We ran rev-vdW-DF2 on the reaction CH3OH* → CH3* + OH* on Ru(0001) precovered with 2.9 CH2CHCH2 per nm² (1.02 nm² cell) (remark: this method missed its lab check on clean surfaces' barriers; the program warned about an electronic state; a lower path, on which other bonds change too, may exist; it binds differently on the clean surface) and found that its difference in gas-referenced transition-state energy between the covered and clean surfaces (covered − clean) is 0.14 eV. When the reaction HCOOH* → CHOH* + O* on Rh(111) precovered with 9.9 F per nm² (1.01 nm² cell) is calculated with RPBE//rev-vdW-DF2 (remark: the barrier may be too high, as the path starts above the reactants' lowest state; only an estimate, as no saddle converged; the clean surface's value is doubtful), the difference in gas-referenced transition-state energy between the covered and clean surfaces (covered − clean) is 1.29 eV.